First-principles data

r2SCAN+rVV10 gives CoNiCl6 (space group P-31m) (+3% uniaxial strain along [0001]) a spin polarization P close to the Fermi level of 98.36 % and a largest atomic spin magnetic moment of 1.052 μ_B.
WC gives Rb2VBr5 (space group I4mm) (-0.8% uniaxial strain along [001]) a spin polarization P close to the Fermi level of 100 % and a largest atomic spin magnetic moment of 1.829 μ_B.